Al3Zn5P4 in Cm by optB86b-vdW => N(E) within ~0.4 eV of EF 0.338 states/eV per atom
Y₂Pd₂CdHgGe₄ in C222, no. 21 by LAK => N(E) within ~0.4 eV of EF 0.230 states/eV per atom
Ti4GeSi7 in P4mm, on the lattice of W4GeSi7 by DFT-PBEsol => N(E) within ~0.4 eV of EF 0.867 states/eV per atom
Cr₂MoFe₆Si₃ in Immm, no. 71 by optPBE-vdW => N(E) within ~0.4 eV of EF 0.992 states/eV per atom, spin polarization around the Fermi energy 80.06 %, largest single-site spin moment (m_max) 1.603 μ_B
BaMn2P2O in P4/mmm by AM05+U+SOC => N(E) within ~0.4 eV of EF 0.382 states/eV per atom, largest single-site spin moment (m_max) 3.921 μ_B, largest single-atom μ_orb (magnitude) 0.003 μ_B
NbRhNi₄ in F4̄3m, no. 216 by MS1 => N(E) within ~0.4 eV of EF 0.972 states/eV per atom
TaNb₂Mn₃Co₃Ga₃ in Imm2, no. 44 by DFT (LDA) => N(E) within ~0.4 eV of EF 0.612 states/eV per atom
BaPt₂Au₃ in Cmmm, no. 65 by optPBE-vdW => N(E) within ~0.4 eV of EF 0.353 states/eV per atom, largest normal-mode wavenumber at the simulation cell's Brillouin-zone center 172.0 1/cm
IrInO₄ in I4₁md, no. 109, keeping the IrAlO₄ lattice by rMS-RPBEl => N(E) within ~0.4 eV of EF 0.450 states/eV per atom
half-Heusler MgAgSb by DFT (LDA) => N(E) within ~0.4 eV of EF 0.153 states/eV per atom
BaCuSn₂Ge in I4mm, no. 107 by DFT (r2SCAN) => N(E) within ~0.4 eV of EF 0.244 states/eV per atom, largest normal-mode wavenumber at the simulation cell's Brillouin-zone center 189.8 1/cm, energy relative to the composition-weighted average of BaCuSn₃ and BaCuGe₃ in their I4mm forms 9.316 meV/atom
ZnHg₅Te₆ in I222, no. 23 by mBEEF => N(E) within ~0.4 eV of EF 0.074 states/eV per atom